{"compound": "Be2Mg3Se2Te3", "space_group": "R3m", "system": "+1% biaxial strain in the (0001) plane", "method": "HSE", "volume [Å^3/atom]": 27}
{"compound": "HfMnSe4", "space_group": "C2/m", "method": "r2SCAN+rVV10", "DOS within ~0.2 eV of E_F [states/eV per atom]": 0.227, "spin polarization ratio near the Fermi energy [%]": 65.62, "G_VRH [GPa]": 18.82, "VRH-averaged elastic modulus E [GPa]": 47.44, "largest local magnetic moment (spin contribution) [μB]": 3.453, "ν_H": 0.261}
{"compound": "ordered Ta₀.₇₅Nb₀.₂₅FeCoGa", "space_group": "P-43m", "system": "+3% biaxial (111) strain at constant perpendicular cell length", "method": "GGA-PBEsol", "magnetization M [Bohr magnetons per atom]": 0.3}
{"compound": "Mg₂Ni₂Si₃", "space_group": "C2/m", "method": "r²SCAN", "volume [Å^3/atom]": 14}
{"compound": "H₄CuO₂F₂", "space_group": "C2/m", "method": "rev-vdW-DF2", "volume [Å^3/atom]": 8}
{"compound": "ZnInPO", "space_group": "Pmc21", "system": "-2.25% uniaxial strain along [100]", "method": "HSE", "remark": "doubtful", "calculated bandgap energy [eV]": 0.3}
{"compound": "CaCrF₆", "space_group": "R-3", "method": "HSE", "remark": "doubtful: it relaxed to a cell whose proportions differ from the given one's by over 8%", "C44 [GPa]": 20.49, "largest local magnetic moment (spin contribution) [μB]": 1.730, "ν_H": -0.113, "polycrystalline longitudinal sound velocity [km s⁻¹]": 3.225, "v_t (polycrystal) [km s⁻¹]": 2.393, "Debye temperature from elastic constants [K]": 301.6}
{"compound": "Nb₃W₂Mo₃", "space_group": "Immm", "system": "(001) plane strained biaxially by +1%", "method": "PET-OMat-S (machine-learned potential)", "volume [Å^3/atom]": 17}